Simulation summary

r2SCAN gives O-site P ($\mathrm{P_{O}}$) in monoclinic HfO$_{2}$ (P2$_{1}$/c) (on the O site with 3 Hf neighbours at a mean 2.08 Å, net spin 1 μB at charge +6 and 0 μB at charge +5, in a metastable form at charge +5) (remark: it has rearranged away from the named sites; one charge is never the lowest (negative U); an unsure charge correction; from an extrapolated curve; such values missed their lab check) a relaxation energy (charge +6, from the geometry of charge +5) of 1.87 eV.

HISS gives the Sn–vacancy complex ($\mathrm{Sn_{Si}}$–$\mathrm{V_{O}}$) in α-quartz SiO$_{2}$ (net spin 0 μB at charge +2 and 1 μB at charge +1) (remark: it has rearranged away from the named sites; one charge is never the lowest (negative U); an unsure charge correction; such values missed their lab check) a relaxation energy (charge +2, from the geometry of charge +1) of 2.17 eV and a relaxation energy (charge +1, from the geometry of charge +2) of 3.27 eV.